Simulation summary

optB88-vdW//rev-vdW-DF2 gives decomposition of adsorbed MoO2(C2H4)I to adsorbed MoO2I and adsorbed C2H4 on the Mo(110) surface (remark: this method puts whole depositions too far uphill; a bond is so stretched that an adsorbate may be little more than its pieces) a reaction energy (each species adsorbed separately) of -0.43 eV.

RPBE//rev-vdW-DF2 gives BHN(C(CH3)(NCH3))(CH3)* → BN(C(CH3)(NCH3))(CH3)* + H* on the Ru(0001) surface (remark: not checked against measurements) a reaction energy (each species adsorbed separately) of -0.50 eV.

RPBE//rev-vdW-DF2 gives the reaction Rh(Me-amd)(CO)2* → Rh(CH3NC(CH3)NCH2)(CO)2* + H* on Al/Rh-terminated RhAl(110) (Me-amd: N,N'-dimethylacetamidinate) (remark: this method puts whole depositions too far uphill) a reaction energy (each species adsorbed separately) of 0.00 eV.

ωB97M-V//r2SCAN+rVV10 gives the ligand transfer F* + Al(CH3)3 → CH3* + AlF(CH3)2, which hands CH3 to a top Ga atom (originally bonded to 3 F and 2 O) on surface-fluorinated β-Ga2O3(010), 11.6 F nm⁻² (A = 1.37 nm² per surface cell) (remark: not checked against measurements; the surface is metastable, as it has a lower form) a reaction energy (from the separated reactants to the separated products) of -1.11 eV, a reaction energy (from the separated reactants to the adsorbed products, before desorption) of -2.85 eV and a desorption energy of the gaseous product of 1.73 eV.

rev-vdW-DF2 predicts that the reaction Rh(cod)(Cp)* → Rh(cyclo[CCH2CH2CHCHCH2CH2CH])(Cp)* + H* on Rh(211) (cod: 1,5-cyclooctadiene) (remark: this method puts whole depositions too far uphill) has a reaction energy (each species adsorbed separately) of -1.56 eV.

r2SCAN+rVV10 gives the reaction [C4H9O3P]H* + MoO2Cl2 → [C4H9O3P]MoO2Cl* + HCl at a full inhibitor layer of butylphosphonic acid (bound by BuPO3H2 + H* → PC4H10O3* + H2; 5.1 per nm²) on Si(100)-(2×1), with one H on each dimer atom (1.18 nm² cell) (remark: not checked against measurements; a chelated product may be lower) a reaction energy (from the separated reactants to the separated products) of 1.63 eV.

RPBE//rev-vdW-DF2 gives the reaction Sc(CH3NC(CH3)NCH2)* → Sc* + CH3NC(CH3)NCH2* on Al/Sc-terminated Al3Sc(111) precovered with 12.1 N per nm² (lateral cell area: 1.16 nm²) (remark: this method puts whole depositions too far uphill; the surface itself rearranges; the layer rearranges into a lower form than its reference; the layer rearranges into a higher form than its reference, and a lower one may exist; the layer has a lower arrangement that the search missed; may include a further rebuilding of the surface) a reaction energy (each species adsorbed separately) of -0.02 eV.

RPBE//rev-vdW-DF2 predicts that hydrogen transfer from adsorbed Ta(NH3)F5 to the N-terminated ε-TaN(10-11) surface to form adsorbed Ta(NH2)F5 (remark: this method puts whole depositions too far uphill; a bond is so stretched that an adsorbate may be little more than its pieces) has a reaction energy (each species adsorbed separately) of 0.02 eV.

r2SCAN+rVV10//rev-vdW-DF2 predicts that the reaction Mo(N(CH3)2)(NH2)* → Mo(N(CH3)2)* + NH2* on Mo/N-terminated β-Mo2N(001) (remark: this method puts whole depositions too far uphill) has a reaction energy (each species adsorbed separately) of 0.96 eV.

r2SCAN+rVV10//rev-vdW-DF2 gives the elementary step SiClI2* → SiClI* + I* over the silicon-terminated (021) facet of C49-phase TiSi2 (axis convention a < c < b) (remark: not checked against measurements; the surface itself rearranges; an adsorbate has partly split) a reaction energy (each species adsorbed separately) of -0.78 eV.

optB88-vdW//r2SCAN+rVV10 predicts that the reaction O-H* + Ru(acac)3 → O-Ru(acac)2* + Hacac (Ru(acac)3 = tris(acetylacetonato)ruthenium) on amorphous Ta2O5 with 4.7 OH per nm² (1.27 nm² cell) (remark: not checked against measurements; one patch of a glass that a learned potential made; the slab has a lower form) has a reaction energy (from the separated reactants to the adsorbed products) of -1.74 eV, a reaction energy (from the separated reactants to the separated products) of 0.10 eV and a desorption energy of the gaseous product of 1.84 eV.

optB88-vdW//rev-vdW-DF2 predicts that the reaction Ti(NH3)(Cp)* → Ti(NH3)* + (Cp)* on N/Ti-terminated TiN(100) (remark: this method puts whole depositions too far uphill) has a reaction energy (each species adsorbed separately) of 1.62 eV.